Calculations on the transition state of the gas-phase protolysis Ti(N(CH3)2)2Cl2 + HI → Ti(N(CH3)2)Cl2I + HN(CH3)2 (singlet pathway) with ωB97X-D3(BJ) yield an interatomic distance R(H-N) of the incipient bond of 1.54 angstrom and a Mayer bond order of the developing hydrogen–nitrogen bond of 0.17.
Calculations on the saddle point (TS) located for the gas-phase silylation Mo(N(CH₃)₂)4 + SiH₂Cl₂ → Mo(N(CH₃)₂)3(SiHCl₂) + HN(CH₃)₂ (step 2 of the 2-step singlet mechanism) with ωB97X-D3(BJ) yield a H–N distance (bond formed in the reaction) of 1.07 angstrom and a Mayer bond order of the H–N bond formed in the reaction of 0.74.
With ωB97X-D3(BJ), we obtain for the reactant complex of the gas-phase protolysis Nb(N(CH3)2)5 + CH3CH(CH3)OH → Nb(CH3CH(CH3)O)(N(CH3)2)4 + HN(CH3)2 (total electron spin 0) a H–N distance (bond formed in the reaction) of 2.55 angstrom and a Mayer bond order of the H–N bond formed in the reaction of 0.00.